{"compound": "Pb2ZrTiO6", "space_group": "P4mm", "method": "DFT-r2SCAN", "energy offset between the first and second valence bands [eV]": 0.58}
{"compound": "Cs3F9Li2Pb", "space_group": "P-3m1, #164", "method": "DFT-r2SCAN", "energy offset between the first and second valence bands [eV]": 0.00}
{"compound": "C5H6Br2N2", "space_group": "Cmce, #64", "method": "r²SCAN+rVV10", "energy offset between the first and second valence bands [eV]": 0.00}
{"compound": "PmRbSe2", "space_group": "R-3m, #166", "method": "r²SCAN+rVV10", "energy offset between the first and second valence bands [eV]": 0.00}
{"compound": "Ca2YNbO6", "space_group": "P21/c", "method": "DFT-r2SCAN", "energy offset between the first and second valence bands [eV]": 0.00}
{"compound": "RaSeS2", "space_group": "P-421m", "method": "r²SCAN+rVV10", "energy offset between the first and second valence bands [eV]": 0.00}
{"compound": "K4S4Si", "space_group": "P42/nmc, #137", "method": "r²SCAN+rVV10", "energy offset between the first and second valence bands [eV]": 0.00}
{"compound": "CaErAgTe3", "space_group": "P21/m", "method": "r²SCAN+rVV10", "energy offset between the first and second valence bands [eV]": 0.10}
{"compound": "GaO12Tc3", "space_group": "R3c, #161", "method": "DFT-r2SCAN", "energy offset between the first and second valence bands [eV]": 0.00}
{"compound": "C9H8O2S", "space_group": "P21", "method": "r²SCAN+rVV10", "energy offset between the first and second valence bands [eV]": 0.15}
{"compound": "C14H6S4", "space_group": "C2/c, #15", "method": "r²SCAN+rVV10", "energy offset between the first and second valence bands [eV]": 0.00}
{"compound": "C22H24O8", "space_group": "P-1, #2", "method": "r²SCAN+rVV10", "energy offset between the first and second valence bands [eV]": 0.08}
{"compound": "BrCaPZn", "space_group": "R-3m, #166", "method": "r²SCAN+rVV10", "energy offset between the first and second valence bands [eV]": 0.00}
{"compound": "F4LaRb", "space_group": "P4/mmm, #123", "method": "DFT-r2SCAN", "energy offset between the first and second valence bands [eV]": 0.13}
{"compound": "C6Cs2N6OsZn", "space_group": "Fm-3m, #225", "method": "DFT-r2SCAN", "energy offset between the first and second valence bands [eV]": 0.00}
{"compound": "Al2As3Rb3", "space_group": "P21/m, #11", "method": "r²SCAN+rVV10", "energy offset between the first and second valence bands [eV]": 0.17}
{"compound": "K3Se8Y3Zr", "space_group": "R-3m, #166", "method": "r²SCAN+rVV10", "energy offset between the first and second valence bands [eV]": 0.00}
{"compound": "AsLiMgO4", "space_group": "Cmcm, #63", "method": "DFT-r2SCAN", "energy offset between the first and second valence bands [eV]": 0.07}
{"compound": "CsHgAsO4", "space_group": "P-1", "method": "DFT-r2SCAN", "energy offset between the first and second valence bands [eV]": 0.21}
{"compound": "Pr(SO4)(OH)", "space_group": "P21/c", "method": "DFT-r2SCAN", "energy offset between the first and second valence bands [eV]": 0.00}
{"compound": "Na4Ba3As4", "space_group": "Immm", "method": "r²SCAN+rVV10", "energy offset between the first and second valence bands [eV]": 0.15}
{"compound": "Ag3HfInTe4", "space_group": "P-43m, #215", "method": "r²SCAN+rVV10", "energy offset between the first and second valence bands [eV]": 0.16}
{"compound": "ZrAs2O7", "space_group": "P21/c", "method": "DFT-r2SCAN", "energy offset between the first and second valence bands [eV]": 0.00}
{"compound": "C30H40N2O2S4", "space_group": "P-1", "method": "r²SCAN+rVV10", "energy offset between the first and second valence bands [eV]": 0.89}
{"compound": "stishovite (silica)", "method": "DFT-r2SCAN", "energy offset between the first and second valence bands [eV]": 0.80}
{"compound": "AsBa2F7", "space_group": "C2/c, #15", "method": "DFT-r2SCAN", "energy offset between the first and second valence bands [eV]": 0.00}
{"compound": "As2CsO8Ta", "space_group": "C2/m, #12", "method": "DFT-r2SCAN", "energy offset between the first and second valence bands [eV]": 0.01}
{"compound": "H2Pb2Se4", "space_group": "P1, #1", "method": "r²SCAN+rVV10", "energy offset between the first and second valence bands [eV]": 0.74}
{"compound": "Bi2ZnTiO6", "space_group": "P4mm", "method": "r²SCAN+rVV10", "energy offset between the first and second valence bands [eV]": 1.35}
{"compound": "Ca2Rb2S6U", "space_group": "C2/m, #12", "method": "r²SCAN+rVV10", "energy offset between the first and second valence bands [eV]": 0.20}
{"compound": "Ag2Cd3O14P4", "space_group": "P-1, #2", "method": "DFT-r2SCAN", "energy offset between the first and second valence bands [eV]": 0.12}
{"compound": "weberite-type NbNd3O7", "space_group": "Cmcm, #63", "method": "DFT-r2SCAN", "energy offset between the first and second valence bands [eV]": 0.07}